ZnAlInSe$_{4}$ [I$\bar{4}$, No. 82], neutral In$_{\mathrm{Al}}$ defect, 35-atom simulation cell, with respect to the elemental phases by r2SCAN -> formation energy 0.9 eV